Computed values

formula; case; theory; remark; IR intensity per cell with the field normal to the surface [km/mol]
(101)-oriented alpha-cristobalite SiO2 with 4.9 Q3 Si-OH surface sites per nm²; "band of the Si-O stretch of OH bonded to Si (mixed with the bend of OH bonded to Si; motion of the slab's own bonds; 9 modes per cell) at the reacting site before the step O-H* + Hf(OiPr)4 → O-Hf(OiPr)3* + iPrOH, 1.6 nm² cell"; r2SCAN+rVV10; not checked against measurements; 730
clean Si(001)-2×1; band of the rock of NH2 bonded to Ge (one mode per cell) at the reacting site after the step NH3(g) → NH2* + H* (at neighbouring atoms of two dimers in one row (bare Ge and bare Ge)), 2.4 nm² cell; r2SCAN+rVV10; "not checked against measurements; the product may have lower forms"; 0.7
a-InGaZnO4 with 6.9 surface OH sites per nm²; "band of the Ga-O stretch of OH bonded to Ga (the lower in wavenumber of 2 such; one mode per cell) at the reacting site before the step O-H* + O-AlCl2* → (O)2AlCl* + HCl (earlier: AlCl3 monomer binds at O-H and loses Cl as HCl), 1.2 nm² cell"; r2SCAN+rVV10; "not checked against measurements; one small patch, and a learned potential made the glass; other bonds also changed, which the equation doesn't show"; 5.9
β-Si3N4(0001) (NH2: 6.0 nm⁻², NH: 6.0 nm⁻²); "band of the twist of NH2 bonded to Hf and Si (mixed with the rock of NH2 bonded to Hf and Si; the lower in wavenumber of 2 such; one mode per cell) at the reacting site after the step N-HfCl2(NH2)* + NH3 → N-HfCl(NH2)2* + HCl (earlier: HfCl4 binds at N-H and loses Cl as HCl, then NH3 replaces the grafted group's Cl with NH2, releasing HCl), 1.5 nm² cell"; PBEsol; "not checked against measurements; the product may have lower forms"; 0.0
hydroxylated (-111) surface of monoclinic HfO2 with 2.3 terminal OH/nm² and 2.3 bridging OH/nm²; "band of the Ru-O stretch of OH bonded to Hf and Ru (mixed with the bend of OH bonded to Hf and Ru; one mode per cell) at the reacting site after the step O-H* + Ru(EtCp)(dmpd) → O-Ru(EtCp)* + Hdmpd (dmpd = 2,4-dimethylpentadienyl), 1.3 nm² cell"; rev-vdW-DF2; "not checked against measurements; the product may have lower forms; less sure, as it couples to atoms that were held"; 7.4
Mo(110) (clean); band of the scissor of CH2 bonded to C and three Mo (one mode per cell) at the reacting site after the step ZnEt2 → ZnEt* + Et*, 1.1 nm² cell; r2SCAN+rVV10; "not checked against measurements; the product may have lower forms"; 0.9
bare Ir(111); "band of the rock of CH3 bonded to C (mixed with the wag of CH2 bonded to C and Zn; the 2nd highest in wavenumber of 3 such; one mode per cell) at the reacting site after the step ZnEt2 → ZnEt* + Et*, 1.0 nm² cell"; PBEsol; "not checked against measurements; the product may have lower forms"; 41
Ru(0001) (clean); "band of the C-O stretch of CO bonded to W (the higher in wavenumber of 2 such; one mode per cell) at the reacting site before the step W(CO)5* → W(CO)4* + CO* (earlier: W(CO)6 dissociates at its bond to CO), 1.0 nm² cell"; rev-vdW-DF2; not checked against measurements; 660